Computed values

DFT-HSE06 gives V4Ge3Sn (R3m) a volume of 17.9 A^3/atom.
PET-MAD-S 1.6 (machine-learned potential) gives monoclinic Ti4MoWC4 (Pm, #6) (ε_biax = +0.75% in the (001) plane) a volume of 11.7 A^3/atom.
DFT (LDA) gives monoclinic InGaSTe2 (Cc, #9) (ε_biax = -1.5% in the (001) plane) a volume of 28.7 A^3/atom.
DFT-PBEsol gives orthorhombic LiZrNO (Pmmn, #59) a volume of 10.8 A^3/atom.
PET-OMAD-S (machine-learned potential) predicts that AlBNP (P3m1) (-0.75% biaxial strain in the (0001) plane) has a volume of 11.3 A^3/atom.
optPBE-vdW gives orthorhombic Hg4ZnSe4Te (Imm2, #44) a volume of 31.0 A^3/atom.
vdW-DF-C09 predicts that tetragonal lithium aluminum diselenide (P-4m2, #115) has a volume of 22.9 A^3/atom.
DFT-PBEsol gives tetragonal Sc4NiCu3 (P4/mmm, #123) a volume of 16.2 A^3/atom.
PET-OMat-S (machine-learned potential) predicts that NbSb4 (C2/c) has a volume of 28.6 A^3/atom.
DFT-HSE06 predicts that rhombohedral Ba2AuCu (R3m, #160) (-2.4% uniaxial strain parallel to [1-100]) has a volume of 38.8 A^3/atom.
DFT-PBEsol gives rhombohedral RbKBaSrCl6 (R3, #146) a volume of 34.9 A^3/atom.
DFT-PBEsol predicts that trigonal Mg2Cd2SSe3 (P3m1, #156) (ε_biax = +2% in the (11-20) plane) has a volume of 26.7 A^3/atom.
DFT-PBEsol predicts that orthorhombic Sc2InN3 (Pmmm, #47) has a volume of 11.7 A^3/atom.
DFT-PBEsol gives Pt3Ni2In (P4/mmm) a volume of 14.2 A^3/atom.
DFT-PBEsol predicts that CaSiTeO6 (P312) has a volume of 11.8 A^3/atom.
PET-OMat-S (machine-learned potential) predicts that cubic Zr3Sb (Pm-3m, #221) has a volume of 22.1 A^3/atom.